Calculated properties

1. HgP2 (P43212), (001) surface, 9.8 Å film: DFT-LDA (remark: doubtful: it includes the strain energy of another functional's geometry) surface energy 0.56 J/m2
2. Cr2PdTe6 (P-31m, trigonal): MACE-MPA-0 (machine-learned potential) (remark: doubtful: it includes the strain energy of another functional's geometry) formation energy -0.24 eV/atom